{"formula": "NaLi2Sb", "sg": "Fm-3m", "xc": "DFT-HSE06", "electronic permittivity": 8.02, "refractive index": 2.83, "birefringence": 0.000, "reflectance below the gap": 0.228, "electronic polarisability [Å³ per formula unit]": 13.2}